First-principles data

Q: What does PET-OMat-S+D3(BJ) (machine-learned potential) give for a lead-for-strontium substitution (site 2 of 2) in Sr₂GeS₄ (P2₁/m) (1 in 8)?
A: The substitution energy E_sub is 3.54 eV.

Q: What does HSE06 give for Ag₂Rb₂GeS₄ (C2/c)?
A: The calculated largest energy gap near the Fermi level is 3.068 eV and the calculated occupied-unoccupied gap is 3.068 eV.

Task: estimate the HSE06 result for a two-dimensional (2D) nanosheet of Ti₂Zr₂Hf₆Se₁₉Cl.
Answer: average DOS within approximately ±0.4 eV of the Fermi level 0.226 states/eV per atom

Q: What does PET-OMat-S (machine-learned potential) give for Nb₂Ti₂C₃ (C2/m) (remark: without LO-TO splitting)?
A: The highest Γ-point phonon frequency is 666 cm-1.